Simulation summary

When Ti₃Sn₁₁O₇ (space group P1, #1) is calculated with DFT-r2SCAN, the cell volume per atom is 23.4 A^3/atom.
We ran DFT-r2SCAN on TlBaCu4Se4 (space group Cmmm) and found that its shear elastic modulus is 19 GPa and its modulus of elasticity is 52 GPa.
We ran DFT-r2SCAN on the (1 0 0) surface plane of CoZn (space group P4/mmm, #123) and found that its E_vac − EF is 4.30 eV.
When the (110) surface of Mg2PtHg (space group Fm-3m) is calculated with DFT-r2SCAN, the E_vac − EF is 4.14 eV.
When lanthanum mononitride (space group I4mm, #107) is calculated with DFT-HSE06, the computed smallest direct gap is 0.92 eV.
We ran r2SCAN+rVV10 on CuSiPS (space group R3m, #160) and found that its shear elastic modulus is 51 GPa and its modulus of elasticity is 130 GPa.
When Sr₄Ir₆O₁₉ (space group I23, #197) is calculated with DFT-r2SCAN, the reaction energy for sulfidation by H₂S is -5.81 eV per H₂S.
When Ga₂Si₂O₇ (space group P2₁/c, #14) is calculated with DFT-HSE06, the computed band gap Eg is 5.81 eV.